Sc2Si (space group Pnma) was studied in r²SCAN, where its Sc 3d electron count per atom (filled states) equals 1.9, its occupied Sc 3d band center relative to the Fermi level equals -1.77 eV, its Si 3p electron count per atom (filled states) equals 3.5 and its occupied Si 3p band center relative to the Fermi level equals -2.58 eV.

Rb8Sb2S (space group No. 71) was studied in r2SCAN+rVV10, where its S 3p electron count per atom (filled states) equals 5.4 and its occupied S 3p band center relative to the valence band maximum equals -1.91 eV.

Sc6CoSn2 (space group P-62m) was studied in r²SCAN, where its Sc 3d electron count per atom (filled states) equals 1.8, its occupied Sc 3d band center relative to the Fermi level equals -1.40 eV, its Co 3d electron count per atom (filled states) equals 7.9, its occupied Co 3d band center relative to the Fermi level equals -1.70 eV, its Sn 5s electron count per atom (filled states) equals 1.4 and its occupied Sn 5s band center relative to the Fermi level equals -7.79 eV.

La2Fe2In (space group No. 71) was studied in r²SCAN, where its La 5d electron count per atom (filled states) equals 2.3, its occupied La 5d band center relative to the Fermi level equals -1.72 eV, its La 4f electron count per atom (filled states) equals 0.2, its occupied La 4f band center relative to the Fermi level equals -1.11 eV, its Fe 3d electron count per atom (filled states) equals 6.6 and its occupied Fe 3d band center relative to the Fermi level equals -2.54 eV.

RaThN2 (space group No. 194) was studied in r²SCAN, where its Th 6d electron count per atom (filled states) equals 1.8, its occupied Th 6d band center relative to the valence band maximum equals -1.98 eV, its Th 5f electron count per atom (filled states) equals 0.6, its occupied Th 5f band center relative to the valence band maximum equals -1.17 eV, its N 2p electron count per atom (filled states) equals 4.2 and its occupied N 2p band center relative to the valence band maximum equals -1.42 eV.

NiCrSbO6 (space group P42nm) was studied in r2SCAN+U, where its Ni 3d electron count per atom (filled states) equals 8.1, its occupied Ni 3d band center relative to the valence band maximum equals -2.75 eV, its Cr 3d electron count per atom (filled states) equals 3.9, its occupied Cr 3d band center relative to the valence band maximum equals -3.67 eV, its Sb 5s electron count per atom (filled states) equals 0.7 and its occupied Sb 5s band center relative to the valence band maximum equals -8.57 eV.

Within r²SCAN, Fe2Ru4GaAl (space group P4/mmm) is found to have a Ga 4p electron count per atom (filled states) of 2.3, an occupied Ga 4p band center relative to the Fermi level of -3.80 eV, an Al 3p electron count per atom (filled states) of 2.2 and an occupied Al 3p band center relative to the Fermi level of -3.69 eV.

Within r²SCAN, Zr2NiGa8 (space group No. 123) is found to have a Ga 4p electron count per atom (filled states) of 2.1 and an occupied Ga 4p band center relative to the Fermi level of -4.33 eV.

TiPd9Sn2 (space group P4/mmm) was studied in r²SCAN, where its Sn 5p electron count per atom (filled states) equals 2.4 and its occupied Sn 5p band center relative to the Fermi level equals -4.43 eV.

Within r²SCAN, La2PdPt3As4 (space group No. 115) is found to have a Pt 5d electron count per atom (filled states) of 8.8, an occupied Pt 5d band center relative to the Fermi level of -4.00 eV, an As 4s electron count per atom (filled states) of 1.6, an occupied As 4s band center relative to the Fermi level of -11.74 eV, an As 4p electron count per atom (filled states) of 3.5 and an occupied As 4p band center relative to the Fermi level of -4.34 eV.

La2YGe2 (space group P4/mbm) was studied in r²SCAN, where its Ge 4s electron count per atom (filled states) equals 1.4, its occupied Ge 4s band center relative to the Fermi level equals -7.73 eV, its Ge 4p electron count per atom (filled states) equals 3.0 and its occupied Ge 4p band center relative to the Fermi level equals -1.57 eV.

Within r²SCAN, Ta2CuZn3 (space group P63/mmc) is found to have a Ta 5d electron count per atom (filled states) of 4.5, an occupied Ta 5d band center relative to the Fermi level of -1.58 eV, a Cu 3d electron count per atom (filled states) of 9.7, an occupied Cu 3d band center relative to the Fermi level of -3.30 eV, a Zn 3d electron count per atom (filled states) of 9.9 and an occupied Zn 3d band center relative to the Fermi level of -7.37 eV.

SrMn3(PO4)3 (space group No. 74) was studied in r2SCAN+U, where its Mn 3d electron count per atom (filled states) equals 5.1, its occupied Mn 3d band center relative to the valence band maximum equals -2.83 eV, its P 3p electron count per atom (filled states) equals 1.0, its occupied P 3p band center relative to the valence band maximum equals -6.31 eV, its O 2p electron count per atom (filled states) equals 5.1 and its occupied O 2p band center relative to the valence band maximum equals -4.17 eV.

Within r²SCAN, Pd8Bi2P (space group No. 71) is found to have a P 3p electron count per atom (filled states) of 3.4 and an occupied P 3p band center relative to the Fermi level of -5.35 eV.

La2Bi4O9 (space group No. 5) was studied in r²SCAN, where its La 5d electron count per atom (filled states) equals 1.1, its occupied La 5d band center relative to the valence band maximum equals -3.01 eV, its La 4f electron count per atom (filled states) equals 0.2, its occupied La 4f band center relative to the valence band maximum equals -1.94 eV, its Bi 6s electron count per atom (filled states) equals 1.7 and its occupied Bi 6s band center relative to the valence band maximum equals -8.67 eV.

C13H13ClN2O3 (space group No. 4) was studied in r2SCAN+rVV10, where its N 2p electron count per atom (filled states) equals 3.8, its occupied N 2p band center relative to the valence band maximum equals -6.09 eV, its Cl 3p electron count per atom (filled states) equals 5.1 and its occupied Cl 3p band center relative to the valence band maximum equals -3.38 eV.